a mean-field microkinetic model on optB88-vdW//rev-vdW-DF2 (worse than guessing on published processes) gives Ni(111) substrate under thermal ALD of Ni (Ni(dmap)2 dose, then Zn(C2H5)2) (doses: 10 Pa for 2 s then 100 Pa for 10 s, with 5 s purges, dmap: 1-dimethylamino-2-propoxide) (remark: this model missed its lab check; the model has no sink for the precursor's carbon, so any that stays limits growth; no growth of Ni, with solid C favoured; that may be false, as this functional puts deposition too far uphill; the precursor alone deposits more if its residues can form a compound) a net Ni growth per cycle (200 °C) of 0.00 atoms/nm².

a mean-field microkinetic model on RPBE//rev-vdW-DF2 (worse than guessing on published processes) predicts that thermal ALD of NiSi on Ni/Si-terminated NiSi(010) (axes b < a < c) from NiCp(NO), then SiHCl3, then H2 (doses: 10 Pa for 2 s then 100 Pa for 10 s then 100 Pa for 10 s, with 5 s purges) (remark: this model missed its lab check; growth from the precursor alone may be false; the model has no sink for the precursor's carbon, so any that stays limits growth; some by-products' volatility is assumed; saturation is unsure, as dense layers rebuild the surface; self-limited growth, off the film's composition, with solid SiO2 favoured) has a net Ni growth per cycle (400 °C) of 0.24 atoms/nm² and a net Si growth per cycle (400 °C) of 0.12 atoms/nm².